Computed values

* barrier-top configuration for O diffusion into stepped Ir(211), Γ_O = 5.5 nm⁻² (4 atoms per cell), only the most weakly bound adatom displaced, between the most stable site 0–2.15 Å deep and the most stable site 2.15–4.3 Å deep: rev-vdW-DF2 lower transverse-mode frequency of oxygen in the rigid-lattice approximation 512 cm⁻¹, upper transverse-mode frequency of oxygen in the rigid-lattice approximation 672 cm⁻¹
* VN (space group P-6m2), added Sn atom, having taken the site of one V, which it pushed off: r2SCAN meta-GGA q_Bader(Sn) 1.60 e, magnetic moment on the Sn atom 0.01 μB, V_rel 27.2 Å^3, closest Sn-N contact 2.14 angstrom, closest Sn-V contact 2.48 angstrom
* amorphous In-Ga-Zn oxide (In:Ga:Zn = 2:1:3), 36 Zn atoms, defect-free, quenched sample 5: r2SCAN meta-GGA (remark: such values missed their lab check; a learned potential made the glass) site-averaged absolute value of C_Q for ⁶⁷Zn (all Zn sites) 21.2 MHz, ⟨abs(C_Q)⟩ of ⁶⁷Zn over the 29 sites with 4 Zn–O bonds each 20.7 MHz, ⟨abs(C_Q)⟩ of ⁶⁷Zn over the 6 sites with 5 Zn–O bonds each 18.7 MHz
* Au (space group Fm3̄m), bound vacancy–boron pair: PBEsol on rescaled r2SCAN geometries (remark: not checked against measurements) base-10 logarithm of the number of vacancies per host atom needed to bind half of the boron atoms at 100 °C -2.4, base-10 logarithm of the number of vacancies per host atom needed to bind half of the boron atoms at 400 °C -1.7, base-10 logarithm of the number of vacancies per host atom needed to bind half of the boron atoms at 800 °C -1.3
* baddeleyite-type HfO₂, complex formed by a Ba substitutional on Hf and an interstitial Cu atom, charge -3, atom: Ba with 7 O at 2.39 to 2.63 Å and 1 Cu at 2.97 Å, part of the defect: r2SCAN ΔSCF (remark: such values missed their lab check, which had only other elements) Ba 3d XPS chemical shift vs. Ba on the Hf site (q = -2) -0.05 eV, initial-state contribution to the Ba 3d core-level shift relative to substitutional Ba on the Hf site in charge state -2 0.07 eV, Ba 3d XPS shift due to final-state effects (referenced to barium substituting for hafnium in the -2 charge state) -0.12 eV
* Br-passivated 2×1 Si(100) surface with each dimer atom capped by a single Br, one impact of a neutral 5 eV H atom, perpendicular incidence, target point 0.1 Å from the highest Si, line 0.77 Å from Br lying 2.1 Å above the top and 0.10 Å from Si lying at the top, substrate at 0 K: r2SCAN meta-GGA (remark: not checked against measurements; a longer run might end differently; one trajectory, not a mean) lasting energy change of the relaxed slab holding the H and whatever left it, at rest, relative to the untouched slab and the free projectile -0.74 eV
* alpha-quartz GeO₂, complex formed by a Hf substitutional on Ge and a Si substitutional on Ge, net charge 0 e: r2SCAN meta-GGA Bader effective charge of an individual O atom at a distance of 0.7 Å from the defect center -1.45 e, Bader effective charge of an individual O atom at a distance of 2.1 Å from the defect center -1.45 e, Bader effective charge of an individual O atom at a distance of 2.6 Å from the defect center -1.26 e, Bader effective charge of an individual O atom at a distance of 2.7 Å from the defect center -1.45 e, partial charge q from Bader analysis of one O atom 2.9 Å away from the defect center, the lower in signed value of 2 types there -1.45 e, 2-atom average QTAIM charge for the higher-valued of 2 kinds of O site 2.9 Å from the defect centre -1.26 e
* a-SiO₂ surface at a coverage of 4.1 OH/nm², band of the O-H stretch of hydrogen-bonded OH bonded to Hf and Si (one mode per cell) at the reacting site before the step O-H* + O-HfI3* → (O)2HfI2* + HI (earlier: HfI4 binds at O-H and loses I as HI), A_cell = 1.5 nm²: r2SCAN+rVV10 (remark: such values missed their lab check in r2SCAN+rVV10; one small patch, and a learned potential made the glass) ν̃_harm 3431 cm⁻¹, harmonic wavenumber after deuteration (H → D) 2498 cm⁻¹
* a Ge dangling bond (backed by three Ge) with added H near the interface of GeO2 on Ge(001), 0.8 Å into the Ge from interface 1: r2SCAN meta-GGA (remark: one site in one model; this method missed its lab check) length of the Ge-H bond, charge 0 1.527 angstrom, harmonic Ge-H bond-stretching frequency, q = 0 2117 cm⁻¹, Ge-H stretch wavenumber with anharmonic correction, charge 0 2045 cm⁻¹, harmonic vibrational frequency of the Ge-D stretch, charge 0 1507 cm⁻¹, anharmonic stretch wavenumber of the Ge-D bond, charge 0 1471 cm⁻¹
* AlRu (space group Pm3̄m), Si randomly substituted for Al, 25.0 defects per 100 lattice sites, i.e. 50% of the Al sublattice, static lattice, directionally averaged: r2SCAN + Kubo-Greenwood on PBEsol geometries ρ0 7.6 micro-ohm cm, concentration-normalised residual resistivity of the defects 0.30 μΩ cm per % of sites
* tetragonal TiSrO₃ (space group I4/mcm), Mo substitutional on Ti, spin state with total moment 0 μB for defect charge +2 and 1 μB for defect charge +1: HSE06 hybrid DFT (remark: depends on the cell's size; may include a distortion of the host itself) offset ΔQ of the potential energy curve minima for charge states +2 and +1 1.70 amu^½ Å, largest shift in atomic position between the relaxed +2 and +1 charge states 0.09 angstrom
* gaseous FeCp(SiH3)(CO)2, name: dicarbonyl(cyclopentadienyl)(silyl)iron: binary-encounter-Bethe (BEB) theory on G0W0 levels//ωB97X-D3(BJ) (remark: not checked against measurements) total cross section for ionization by electron impact at 70 eV 25.1 Å², total cross section for ionization by electron impact at 100 eV 25.1 Å², total cross section for ionization by electron impact at 200 eV 20.9 Å², total cross section for ionization by electron impact at 500 eV 12.8 Å², total cross section for ionization by electron impact at 1000 eV 7.90 Å²